Computed values

According to PET-OMat-S (machine-learned potential), LuCoAl4 (Cmcm) has a volume of 16.8 A^3/atom.